Simulation summary

Formula & Case & Functional & Remark & Relaxation volume in charge state +4 with the Fermi level at the valence band maximum [Å3] & Relaxation volume for q = +4, E$_F$ at the CBM [Å3] & Change in formation energy per unit tensile biaxial strain in the (001) plane for charge state +4 with the Fermi level at the valence band maximum [meV/%] & Linear coefficient of E$_f$(ε) for uniaxial stress in the [100] direction, ε > 0 in tension, charge state +4, ε$_F$ at the VBM [meV/%] \\
\hline
monoclinic hafnia & N–N defect pair (N$_{O}$–N$_{O}$), ground-state structure at each charge state q & DD-r2SCAN & not checked against measurements & 6.3 & 11.3 & -96 & 75 \\